Simulation summary

Within HSE06, a neutral vacant Cu site in LaPdCuZn (R3m, No. 160) (32-atom cell, μ$_i$ = μ$_i$(pure element)) (remark: doubtful: it includes the strain energy of another functional's geometry) is found to have a defect formation energy of 0.45 eV.

Within r2SCAN+D3(BJ)-ATM, an Y substitutional on Sc in ScCu$_2$O$_4$ (C2/c, No. 15) (substitution level 1/4) (remark: doubtful: the cells may differ in a second way, such as a distortion that only some of them made, so their differences needn't come from the stated change) is found to have a density of electronic states g(E) within roughly 0.4 eV on either side of the Fermi level of 0.190 states/eV per atom.

CaMgGa2 (Fm-3m) was studied in PET-OMAD-S (machine-learned potential), where its K$_0$ equals 43 GPa.

A neutral Au vacancy (next to 5 Au and 5 Mn) in Mn2Au3Al (P4mm) (24-atom cell, from the pure elements) was studied in PET-OMat-S (machine-learned potential), where its defect formation energy equals 1.20 eV.